Simulation summary

Cs2ZnSnTe4 (I-42m, No. 121) was studied in r2SCAN+rVV10, where its ρ equals 5.31 g cm⁻³, its formation energy ΔE_cp relative to the most competing phases equals -6 meV atom⁻¹ and its atomization energy per atom equals 2.89 eV atom⁻¹.